Simulation summary

## Sr4O2SBr2 (space group C2/m)
PBEsol results
static dielectric constant: 12

## MgThI6 (space group P-31m)
rVV10 results
hole mass (harmonic mean over directions): 1.065 m_e
shear modulus (Hill average): 6.70 GPa
Young's modulus (Hill average): 17.23 GPa
elastic constant C11: 23.36 GPa
elastic constant C12: 6.94 GPa
elastic constant C13: 4.76 GPa

## Mg5TeSe4 (space group Immm)
r2SCAN results
formation energy: -1.3 eV per atom

## BiSb3SeTe5 (space group Pm)
rVV10 results
formation energy: -0.2 eV per atom

## Ti2NbGeSi5 (space group C2)
PBEsol results
formation energy: -0.6 eV per atom

## BaYO2Cl (space group P4mm)
r2SCAN results
density: 4.227 g/cm³
mean distance to the nearest neighbour: 2.392 Å
lattice constant a: 4.240 Å
lattice constant c: 6.419 Å
mean distance from the Y site to its 4 nearest neighbours: 2.219 Å

## YGa3Al2N6 (space group P-4m2)
PET-OMAD-S (machine-learned potential) results
remark: doubtful: the cell is unstable against strain in DFT
elastic constant C11: 313.1 GPa
elastic constant C12: 57.60 GPa
elastic constant C13: 136.7 GPa
elastic constant C33: 225.2 GPa
elastic constant C44: -122.7 GPa

## Li2HgSiS3Se (space group Cm)
RS-DDH results
calculated smallest direct gap: 3.115 eV

## Sb2O3 (space group P21/c), -2.4% biaxial strain in the (010) plane
r²SCAN+D3(BJ) results
remark: doubtful: it relaxed to a cell whose proportions differ from the given one's by over 8%
mean in-plane stress, positive in tension: -2.129 GPa

## MgSeO4 (space group I-4)
PBEsol results
shear modulus (Hill average): 6.37 GPa
Young's modulus (Hill average): 16.33 GPa
elastic constant C11: 27.11 GPa
elastic constant C12: 0.02 GPa
elastic constant C13: 10.38 GPa

## ScZrRuCu (space group F-43m), lattice fixed to that of ScZrRuIr
PBEsol results
resistivity at 300 K: 22 μΩ cm

## PtAg (space group P-6m2)
HSE06 results
density of states within about 0.2 eV of the Fermi level: 0.295 states/eV per atom
mean Fermi velocity: 11.91 10⁵ m/s